{"compound": "one Ta adatom on the Cu(100) surface biaxially compressed by 1.5%", "method": "transition-state theory on PBEsol with r2SCAN+rVV10's prefactor", "remark": "not checked against measurements; functionals disagree on its spin; the prefactor is assumed, and may be tenfold off", "rate per path of exchange with a surface atom (25 °C) [s⁻¹]": 0.35, "rate per path of exchange with a surface atom (100 °C) [s⁻¹]": 130, "rate per path of exchange with a surface atom (250 °C) [s⁻¹]": 120000, "rate per path of exchange with a surface atom (400 °C) [s⁻¹]": 5.2e+06}
{"compound": "a single Pb adatom on Au(100)", "method": "transition-state theory on RPBE with r2SCAN+rVV10's prefactor", "remark": "the same calculation in r2SCAN+rVV10 missed its lab check on barriers; the prefactor is assumed, and may be tenfold off", "rate per path of exchange with a surface atom (25 °C) [s⁻¹]": 8.8e+07, "rate per path of exchange with a surface atom (100 °C) [s⁻¹]": 6.2e+08, "rate per path of exchange with a surface atom (250 °C) [s⁻¹]": 5.7e+09, "rate per path of exchange with a surface atom (400 °C) [s⁻¹]": 2e+10}